Computed values

Calculations on the (10-10) surface plane of Nb5Ga4 [#193] with r2SCAN yield a r²SCAN adsorption energy E_ads of molecularly adsorbed CH4 of -0.35 eV.

With HSE06, we obtain for KLiMgTe2 [#119] a computed E_gap of 2.99 eV.